DFT results

W(110) (clean surface), reaction Hf(NEtMe)4 → C12H31HfN4* + H* (by C-H scission; Hf(NEtMe)4 = tetrakis(ethylmethylamido)hafnium) at a full inhibitor layer of acetic acid (bound by AcOH → C2H3O2* + ½ H2; 7.4 per nm²), less one molecule per cell,, 1.48 nm² supercell | r²SCAN+rVV10 (remark: an unconfirmed saddle) | reacting C–H bond distance at the saddle point 1.67 Å | reacting H–W bond distance at the saddle point 1.78 Å | reacting C–W bond distance at the saddle point 2.45 Å
Ru(0001) (clean surface), reaction Ru(EtCp)(dmpd) → C14H19Ru* + H* (by C-H scission; Ru(EtCp)(dmpd) = (2,4-dimethylpentadienyl)(ethylcyclopentadienyl)ruthenium) at a full inhibitor layer of acetylacetone (enol) (bound by Hacac → C5H7O2* + ½ H2; 2.5 per nm²), 1.57 nm² supercell | r²SCAN+rVV10 (remark: the inhibitors move aside, over an unknown barrier) | reacting C–H bond distance at the saddle point 1.66 Å | reacting H–Ru bond distance at the saddle point 1.70 Å | reacting C–Ru bond distance at the saddle point 2.35 Å